{"compound": "amorphous SiO2 with 4.1×10¹⁴ OH/cm²", "system": "reaction O-H* + Ru(acac)3 → O-Ru(acac)2* + Hacac (Ru(acac)3 = tris(acetylacetonato)ruthenium) at a full inhibitor layer of (dimethylamino)trimethylsilane (bound by SiMe3(NMe2) + H* → SiC3H9* + C2H7N; 2.8 per nm²), less one molecule per cell,, 1.45 nm² cell, gas at 10 Pa", "method": "transition-state theory on HSE06-D3(BJ)//r²SCAN+rVV10", "remark": "not checked against measurements; crowded by its periodic images; from a constrained structure, not a true saddle; one patch of a glass that a learned potential made; the slab has a lower form; the top may be a constrained point on the way into the layer; with estimated vibrations", "log10 of the net rate per site in s⁻¹, ignoring competing reactions (150 °C)": -19.3, "log10 of the net rate per site in s⁻¹, ignoring competing reactions (250 °C)": -16.6, "log10 of the net rate per site in s⁻¹, ignoring competing reactions (350 °C)": -14.7}